First-principles data

## atomic Cl adsorbed on α-cristobalite SiO2(101) with 4.9 OCH3 per nm², coverage of 0.61 nm⁻²
HSE06-D3//r2SCAN+rVV10 results
remark: not checked against measurements; at best metastable, as a reacted form is lower in r2SCAN+rVV10
E_slab+ads − E_slab − E_ads,free: -0.56 eV
E_ads (vs. ½ Cl2): 0.76 eV

## aniline adsorbed on Si(110), with one H on each top Si atom, coverage 0.80 × 10¹⁴ cm⁻², molecular state
RPBE-D3//r2SCAN+rVV10 results
remark: not checked against measurements
E_slab+ads − E_slab − E_ads,free: -0.46 eV

## AlMe2Cl adsorbed on fluorinated monoclinic HfO2(-111), with 18.3 F per nm², coverage 0.76 per nm², intact
ωB97M-V//r2SCAN+rVV10 results
remark: not checked against measurements; counts from the monomer, though the vapour can be largely dimers; the surface is metastable, as it has a lower form; a bond of the surface opens
E_slab+ads − E_slab − E_ads,free: -1.49 eV

## AlCl2I adsorbed on Al/Rh-terminated RhAl(110)
RPBE//rev-vdW-DF2 results
remark: the same calculation in rev-vdW-DF2 missed its lab check; a pose with a barely broken bond is lower; some starts fell apart, so it may be short-lived
chemisorption or physisorption energy (negative if bound): -1.26 eV
E_f (vs. Al(s), HCl(g), HI(g), H2(g)): -4.07 eV

## CpH adsorbed on Ni-terminated δ-Ni2Si(100) (axes b < a < c)
RPBE//rev-vdW-DF2 results
remark: the same calculation in rev-vdW-DF2 missed its lab check
chemisorption or physisorption energy (negative if bound): -0.99 eV
formation energy relative to CH4(g) and H2(g): 5.51 eV

## BuPO3H2 adsorbed on Ru(0001), with a full layer of H in fcc hollows, coverage 0.63 × 10¹⁴ cm⁻², molecular state
rev-vdW-DF2 results
remark: not checked against measurements
E_slab+ads − E_slab − E_ads,free: -0.67 eV

## H2S/fluorinated α-Al2O3(0001) (15.3 bridging F nm⁻²), coverage 0.73 × 10¹⁴ cm⁻², molecular state
RPA+rSE@PBEsol//r2SCAN+rVV10 results
remark: not checked against measurements
E_slab+ads − E_slab − E_ads,free: -0.13 eV

## Si3H8 adsorbed on Si-terminated C54-TiSi2(111) precovered with 8.8 Br per nm², 1.36 nm² cell
rev-vdW-DF2 results
remark: this method missed its lab check on clean surfaces; the surface itself rearranges; the layer rearranges into a lower form than its reference; it may split as it lands; the search may have missed a lower arrangement of the layer; may include a further rebuilding of the surface; the layer is metastable
chemisorption or physisorption energy (negative if bound): -0.32 eV

## HCOOH adsorption complex on clean Rh(111), coverage 1.01 × 10¹⁴ cm⁻², molecular state
rev-vdW-DF2 results
remark: the same calculation in r2SCAN+rVV10 missed its lab check; at best metastable, as a reacted form is lower in r2SCAN+rVV10
E_slab+ads − E_slab − E_ads,free: -0.74 eV

## SiH2(NEt2)2 adsorbed on bare NiSi(010), in the setting Pnma, whose b is the shortest axis, coverage 0.44 × 10¹⁴ cm⁻², molecular state
vdW-DF2 results
remark: not checked against measurements; the thin slab distorts; the surface is metastable, as it has a lower form
E_slab+ads − E_slab − E_ads,free: -0.59 eV

## atomic O adsorbed on fluorinated bixbyite In2O3(111), with 10.1 F per nm², coverage of 0.56 nm⁻²
RPBE-D3//r2SCAN+rVV10 results
remark: not checked against measurements; one of several forms of this termination; a bond of the surface opens
E_slab+ads − E_slab − E_ads,free: -1.60 eV
E_ads (vs. ½ O2): 1.30 eV

## O-precovered Mo(110) (10.7 O per nm²) with adsorbed SiO, lateral cell area: 1.12 nm²
optB88-vdW//rev-vdW-DF2 results
remark: the same calculation in rev-vdW-DF2 missed its lab check on clean surfaces; the layer has a lower arrangement that the search missed
chemisorption or physisorption energy (negative if bound): -2.65 eV
shift in adsorption energy vs. the clean surface (positive if weaker): 0.60 eV

## HF on H-precovered Co(0001) at one monolayer, H in fcc hollows, coverage 1.19 × 10¹⁴ cm⁻², molecular state
rev-vdW-DF2 results
remark: not checked against measurements
E_slab+ads − E_slab − E_ads,free: -0.12 eV

## SiMe3(NMe2) adsorbed on β-Si3N4(0001) with 6.0 OH and 6.0 NH per nm², coverage 0.67 per nm², intact
CCSD(T)-corrected RPA+rSE//r2SCAN+rVV10 results
remark: not checked against measurements; the surface is metastable, as it has a lower form
E_slab+ads − E_slab − E_ads,free: -0.79 eV

## H2 adsorbed on Ir(111) precovered with 16.5 Si per nm², 1.03 nm² cell
optB88-vdW//rev-vdW-DF2 results
remark: the same calculation in rev-vdW-DF2 missed its lab check on clean surfaces; the surface itself rearranges; the layer has a lower arrangement that the search missed; the layer is metastable
chemisorption or physisorption energy (negative if bound): -0.18 eV
shift in adsorption energy vs. the clean surface (positive if weaker): -0.12 eV

## acetylacetone (enol) adsorbed on Ge(100)-(2×1), with one OH and one H on each dimer, and every OH on the same side of the row, coverage 0.78 × 10¹⁴ cm⁻², molecular state
RPBE-D3//r2SCAN+rVV10 results
remark: not checked against measurements
E_slab+ads − E_slab − E_ads,free: -0.62 eV